{"compound": "amorphous Al2O3 with 7.2×10¹⁴ OH/cm²", "system": "reaction O-H* + MoO2Br2 → O-MoOBr2(OH)*, supercell area of 1.11 nm²", "method": "rev-vdW-DF2//r2SCAN+rVV10", "remark": "r2SCAN+rVV10 missed its lab check on barriers; includes a surface proton's move; one patch of a glass that a learned potential made; the slab has a lower form", "activation barrier (from the adsorbed state) [eV]": 0.88}
{"compound": "H-Si(111) surface with each top Si atom singly terminated", "system": "etch step (*Si)Ge(OH)3 + HF(g) → *SiH + GeF(OH)3(g) (HF breaking the last Ge-Si back bond), in-plane cell area of 1.15 nm²", "method": "HSE06-D3(BJ)//r2SCAN+rVV10", "remark": "r2SCAN+rVV10 missed its lab check on barriers", "activation barrier (from the adsorbed state) [eV]": 2.18, "transition-state energy (relative to the separated reactants) [eV]": 1.62, "reverse barrier (from the adsorbed products) [eV]": 1.76}
{"compound": "amorphous SiO2 with 4.1 OH per nm²", "system": "etch step (*O)3SiF + HF(g) + H2O(g) → (*O)2SiF2 + *OH + H2O(g) (HF breaking the Si-O back bond, with H2O as the proton's relay), at a site where one Si atom starts bonded to F at 1.58, O at 1.60, O at 1.61, O at 1.63 Å, 1.45 nm² cell", "method": "r2SCAN+rVV10", "remark": "this method missed its lab check on barriers; one patch of a glass that a learned potential made; one site of one small amorphous model; the reference surface relaxed to a lower form; the surface is metastable, as it has a lower form", "activation barrier (from the adsorbed state) [eV]": 0.83, "transition-state energy (relative to the separated reactants) [eV]": -0.44, "reverse barrier (from the adsorbed products) [eV]": 1.64}
{"compound": "β-phase Si3N4 (0001) surface functionalized with OH at 6.0 groups/nm² and NH at 6.0 groups/nm²", "system": "etch step (*N)2(*NH)Si(OH) + HF(g) + HF(g) → (*N)2SiF(OH)···*NH2 + HF(g) (HF adding across the Si-N back bond (to *NH), with a second HF as the proton's relay), in-plane cell area of 1.50 nm²", "method": "HSE06-D3(BJ)//r2SCAN+rVV10 with a CCSD(T) cluster correction", "remark": "r2SCAN+rVV10 missed its lab check on barriers; a higher saddle may lie on the way; the surface is metastable, as it has a lower form", "activation barrier (from the adsorbed state) [eV]": 1.04, "transition-state energy (relative to the separated reactants) [eV]": 0.04, "reverse barrier (from an intermediate) [eV]": 0.67, "overall barrier (largest rise from any state to a later one, desorption included) [eV]": 1.52}
{"compound": "clean TaC(100)", "system": "etch step Cl2(g) → 2 Cl (each on 1 Ta) (Cl2 breaking its Cl-Cl bond), cell area 1.29 nm²", "method": "r2SCAN+rVV10", "remark": "not checked against measurements; no saddle was found", "activation barrier (from the start of the path) [eV]": 0.00}
{"compound": "(100)-oriented Si0.5Ge0.5 with a 2×1 surface whose dimer atoms each carry one Cl", "system": "etch step (*Ge)(*Si)(*SiCl)GeCl + HCl(g) → (*Ge)(*Si)GeCl2 + *SiHCl (HCl breaking the Ge-Si dimer bond), at the Ge that starts bonded to Cl at 2.16, Si at 2.41, Si at 2.47 and Ge at 2.44 Å, whose 2.47 Å bond breaks, 1.22 nm² cell", "method": "r2SCAN+rVV10", "remark": "this method missed its lab check on barriers; a lower path may exist; one random arrangement of the alloy", "activation barrier (from the adsorbed state) [eV]": 1.82, "transition-state energy (relative to the separated reactants) [eV]": 1.65, "reverse barrier [eV]": 1.57, "overall barrier (largest rise from any state to a later one) [eV]": 1.82}